DFT results

According to MACE-MPA-0 (machine-learned potential), AgTeSe2 (I4/mmm) (remark: doubtful: the cell and its end members may not have kept one structure) has a mixing energy relative to AgTe3 and AgSe3 in the Im-3m structure of -15.48 meV per atom.